At the PBEsol level, LiIrSe2 in No. 166 shows a single-crystal elastic constant C13 of 35.51 GPa, a single-crystal elastic constant C33 of 56.35 GPa, a single-crystal elastic constant C44 of 14.62 GPa, a Voigt-Reuss-Hill Poisson ratio ν_VRH of 0.312, a vL (polycrystal) of 3.419 km s⁻¹ and a speed of sound (shear waves, polycrystal) of 1.789 km s⁻¹.
At the PBEsol level, Al2Se5 in No. 87 (+1% biaxial strain in the (001) plane) (remark: without LO-TO splitting) shows a highest-frequency Γ mode without LO–TO splitting of 401 cm⁻¹.